{"formula": "Hf3Zr2Se10", "case": "neutral Hf-on-Zr antisite in a sheet, 30-atom cell", "xc": "MS1", "ionization energy [eV]": 5.67}
{"formula": "orthorhombic NaCa3Bi2H", "sg": "Immm", "case": "(100) facet, 4.6 Å film", "xc": "HSE", "ionization energy [eV]": 3.29}
{"formula": "orthorhombic Ag2GeSTe2", "sg": "Cmc2_1", "case": "(100) facet, 6.5 Å film", "xc": "r²SCAN", "ionization energy [eV]": 5.33}
{"formula": "CdSn4Se5", "sg": "I4/m", "case": "(100) surface, 18.6 Å film", "xc": "sX-LDA", "ionization energy [eV]": 4.61}
{"formula": "orthorhombic SnO2", "sg": "Pnma", "case": "(001) facet, 11.3 Å film", "xc": "r²SCAN", "ionization energy [eV]": 8.47, "experimental value": "SnO2 (P42/mnm): ionisation energy = 7.9 eV"}
{"formula": "monoclinic SrZrPdTe3", "sg": "P2_1/m", "case": "(010) facet, 4.1 Å film", "xc": "r²SCAN", "ionization energy [eV]": 4.87}
{"formula": "hexagonal LaBr3", "case": "(0001) facet, 20.0 Å film", "xc": "r2SCAN+D4", "ionization energy [eV]": 6.82}
{"formula": "orthorhombic BaMgF4", "sg": "Cmcm", "case": "(010) facet, 7.2 Å film", "xc": "HISS+SOC", "ionization energy [eV]": 10.59}
{"formula": "monoclinic ordered AlP0.4As0.6", "sg": "C2", "case": "(100) facet, 13.3 Å film", "xc": "GGA-PBEsol", "ionization energy [eV]": 4.85}
{"formula": "BeZnSe2", "sg": "Pmn21", "case": "(100) surface, 9.5 Å film", "xc": "LDA", "ionization energy [eV]": 6.04}
{"formula": "trigonal Hf2ZrSiC4", "sg": "P3m1", "case": "(11-20) facet, 8.7 Å film", "xc": "HSE", "ionization energy [eV]": 3.86}
{"formula": "MgTe", "case": "slab cut parallel to the (010) plane, about 14 Å thick", "xc": "rMGGAC", "ionization energy [eV]": 6.36}
{"formula": "monoclinic BaAs3", "sg": "P2_1/c", "case": "(100) facet, 12.9 Å film", "xc": "r²SCAN", "ionization energy [eV]": 3.75}
{"formula": "MgTi3O6", "case": "slab cut parallel to the (11-20) plane, about 8 Å thick (on the ordered crystal's own axes)", "xc": "GGA-PBEsol", "ionization energy [eV]": 4.08}
{"formula": "orthorhombic Hg2ZnS3", "sg": "Cmc2_1", "case": "(010) facet, 3.5 Å film", "xc": "HSEsol", "ionization energy [eV]": 6.16}
{"formula": "monoclinic LaBiO3", "sg": "P2_1/c", "case": "(010) facet, 9.5 Å film", "xc": "r²SCAN", "ionization energy [eV]": 4.97}
{"formula": "ordered In0.75Ga0.25Se0.75S0.25", "case": "two-dimensional (2D) nanosheet", "xc": "r²SCAN", "ionization energy [eV]": 6.28}
{"formula": "triclinic AuCoF6", "sg": "P-1", "case": "two-dimensional (2D) nanosheet, 3 layers", "xc": "HSE12", "ionization energy [eV]": 10.90}
{"formula": "orthorhombic Mg2CdS2Se", "sg": "Cmc2_1", "case": "(100) facet, 18.5 Å film", "xc": "HSE", "ionization energy [eV]": 6.78}
{"formula": "monoclinic ordered MoS0.5Se0.5Te", "sg": "C2/m", "case": "two-dimensional (2D) nanosheet, 1 layer", "xc": "LDA", "remark": "doubtful", "ionization energy [eV]": 5.74}
{"formula": "monoclinic Pb4O2SBr2", "sg": "C2/m", "case": "(010) facet, 4.1 Å film", "xc": "r²SCAN", "ionization energy [eV]": 5.29}
{"formula": "rhombohedral ordered Ba0.5Sr0.5Te", "sg": "R3m", "case": "(11-20) facet, 11.7 Å film", "xc": "HISS", "ionization energy [eV]": 4.76}
{"formula": "MgGa2GeN4", "sg": "I-42m", "case": "(100) surface, 9.2 Å film", "xc": "r2SCAN+SOC", "ionization energy [eV]": 6.09}
{"formula": "triclinic Pb2AuI7", "sg": "P-1", "case": "(100) facet, 17.3 Å film", "xc": "PBEsol+D3(BJ)", "ionization energy [eV]": 5.62}